LDA run on wurtzite ZnS (P63mc), (10-10) surface, 9.7 Å film finished: mean distance to the nearest neighbour = 2.235 Å, distance between the film's outermost nuclei = 7.869 Å, shortest distance between two atoms = 2.172 Å
PBE run on Mg2Zn3O5 (C2/m), (100) surface, 6.8 Å film finished: mean distance to the nearest neighbour = 2.039 Å, distance between the film's outermost nuclei = 7.072 Å, shortest distance between two atoms = 2.028 Å
LDA run on TiBrCl (P4/nmm), (100) surface, 8.8 Å film finished: mean distance to the nearest neighbour = 2.480 Å, distance between the film's outermost nuclei = 10.13 Å, shortest distance between two atoms = 2.397 Å
PBEsol run on NiAs-type CuSn, (101̄0)-oriented surface, t_film = 3.6 Å finished: mean distance to the nearest neighbour = 2.529 Å, distance between the film's outermost nuclei = 1.832 Å, shortest distance between two atoms = 2.484 Å
PBE run on Hg₂Na (#191), (101̄0)-oriented surface, t_film = 13.5 Å finished: mean distance to the nearest neighbour = 3.150 Å, distance between the film's outermost nuclei = 12.44 Å, shortest distance between two atoms = 3.009 Å
PBE run on PtCu3 (Pm-3m), (111) surface, 4.3 Å film finished: mean distance to the nearest neighbour = 2.578 Å, distance between the film's outermost nuclei = 2.174 Å, shortest distance between two atoms = 2.571 Å
PBE run on WC (P63mc), (11-20) surface, 9.4 Å film finished: mean distance to the nearest neighbour = 1.993 Å, distance between the film's outermost nuclei = 8.086 Å, shortest distance between two atoms = 1.965 Å
PBE+D3(BJ) run on ordered GaTe₀.₅Se₀.₅ (#160), sheet, number of layers: 3 finished: mean distance to the nearest neighbour = 2.513 Å, height between the outermost atoms = 21.04 Å, mean spacing of the layers = 8.072 Å
PBE run on ZnTe, (110)-oriented surface, t_film = 6.6 Å finished: mean distance to the nearest neighbour = 2.627 Å, distance between the film's outermost nuclei = 4.698 Å, shortest distance between two atoms = 2.612 Å
PBEsol run on LiZr (#129), (100)-oriented surface, t_film = 7.5 Å finished: mean distance to the nearest neighbour = 2.940 Å, distance between the film's outermost nuclei = 7.772 Å, shortest distance between two atoms = 2.838 Å
PBE+D3(BJ) run on ordered SnS₁.₅Se₀.₅ (#6), sheet, 1-layer-thick film finished: mean distance to the nearest neighbour = 2.604 Å, height between the outermost atoms = 3.114 Å, lattice constant a = 3.700 Å, lattice constant b = 6.399 Å
PBE run on CdAuSb (#216), (110)-oriented surface, t_film = 7.1 Å finished: mean distance to the nearest neighbour = 2.804 Å, distance between the film's outermost nuclei = 5.137 Å, shortest distance between two atoms = 2.734 Å
PBE run on C40 MoSi₂, (0001)-oriented surface, t_film = 8.8 Å finished: mean distance to the nearest neighbour = 2.502 Å, distance between the film's outermost nuclei = 6.689 Å, shortest distance between two atoms = 2.453 Å
PBE run on ScAlO3 (R3c), (11-20) surface, 7.6 Å film finished: mean distance to the nearest neighbour = 1.886 Å, distance between the film's outermost nuclei = 6.717 Å, shortest distance between two atoms = 1.810 Å
PBE run on AlNiY (#189), (101̄0)-oriented surface, t_film = 18.1 Å finished: mean distance to the nearest neighbour = 2.661 Å, distance between the film's outermost nuclei = 16.79 Å, shortest distance between two atoms = 2.522 Å
r²SCAN run on Mg₂PCl (#187), (112̄0)-oriented surface, t_film = 11.2 Å finished: mean distance to the nearest neighbour = 2.535 Å, distance between the film's outermost nuclei = 9.348 Å, shortest distance between two atoms = 2.440 Å